Computed values

We ran DFT-r2SCAN on CsRbZrF$_6$ (P$\bar{3}$1c, trigonal) and found that its electron effective mass m$_n$* (density of states) is 0.68 m_0, its effective density of states for electrons at T = 300 K is 1.4e+19 per cm³, its energy separation to the next conduction band is 0.23 eV, its hole effective mass m$_h$* is 22 m_0, its density-of-states mass m$_d$* for holes is 22 m_0 and its effective density of states in the valence band at 300 K is 2.6e+21 per cm³.
We ran DFT-r2SCAN on CeAlCO (R$\bar{3}$m, rhombohedral) and found that its magnetic moment per atom is 0.0 μ_B/atom.